{"compound": "cubic GaAs", "space_group": "F-43m, no. 216", "system": "Ga on As's site at the As core of the Lomer edge dislocation, Burgers vector 1/2⟨110⟩, line along ⟨110⟩, glide plane (001), core structure: 5/7 ring, one defect per 16.0 Å of line", "method": "DFT-r2SCAN", "remark": "the crystal between the cell's cores is strongly sheared", "nearest-neighbour distance of Ga in the bulk, charge state -1 [Å]": 2.38, "Löwdin partial charge of Ga in the bulk for the -1 charge state [e]": -0.25, "Hirshfeld magnetic moment of Ga in the bulk in charge state -1 [μB]": 0.20}